DFT results

Task: estimate the r²SCAN+rVV10 result for the (10-11) facet of BiTe2Tl in R-3m, No. 166 (half a layer of Bi termination above Te).
Answer: surface energy 0.44 J/m²

Q: What does r²SCAN with HSE06 band edges give for an In antisite on the Ba site in double perovskite Ba2InNbO6 (under the most favorable growth conditions for the defect)?
A: The formation energy ΔEf with the Fermi level at the center of the bandgap is 1.83 eV.

Q: What does DD-RSH-CAM give for Te replacing Sb in bytízite (Cu3SbSe3)?
A: The transition level ε(1+/1-) measured from the VBM is 0.52 eV and the transition level ε(1+/1-) measured down from the CBM is 1.06 eV.

Q: What does r²SCAN with HSE06 band edges give for the O vacancy in ordered PbZr0.75Ti0.25O3 in Pm, No. 6 (on the 1b lattice site at 0.11, 0.5, 0.43) (remark: further charges may be stable; The perfect crystal gains by a distortion that a defect or a carrier set off in another calculation, so it is probably unstable at 0 K, and these numbers are for the undistorted form)?
A: The transition level ε(2+/0) measured from the VBM is 3.02 eV and the transition level ε(2+/0) measured down from the CBM is 0.92 eV.

Q: What does r2SCAN give for O at an interstitial site neighboring Al replacing Si in β-N4Si3?
A: The transition level ε(0/1-) measured from the VBM is 0.26 eV.

Q: What does r2SCAN give for a neutral Pd vacancy in L12 PdCu3 in Pm-3m (Pd-rich)?
A: The ΔEf without atomic relaxation is 1.94 eV and the change in net magnetic moment is 0.0 Bohr magnetons.

Task: estimate the r²SCAN+rVV10 result for BiS3Sb in Pnma, No. 62.
Answer: shortest Sb–S distance 2.47 Å and shortest Bi–S distance 2.65 Å

Task: estimate the r2SCAN result for a random solid solution of Au0.75Nb0.25 in Im-3m, No. 229 (remark: The cell didn't keep the structure that is given, since it was strained by 20%, so its values are those of a distorted form).
Answer: cell volume per atom 17.6 A^3/atom